{"compound": "P in the Σ5 (001) twist grain boundary of BCC Mo", "system": "one solute atom per 0.99 nm²", "method": "r²SCAN", "remark": "only its sign was checked against measurements", "Rice-Wang ΔW_sep per solute, no solute migration to a better surface site after cleavage (< 0 embrittling) [eV]": -1.01, "ΔW_sep per unit area, no solute redistribution after cleavage [J m⁻²]": -0.16}